r2SCAN run on Cu5Pd2O8 [No. 71] finished: calculated E_gap = 0.0 eV